First-principles data

compound  system  method  remark  ΔE$_{vac}$ on adsorption [eV]
Si2H6 adsorbed on GaN(0001), with NH2 on three in four of the top Ga atoms and NH3 on the rest  coverage 0.95 per nm², intact  r2SCAN+rVV10  the slab has an unscreened polarization field  0.11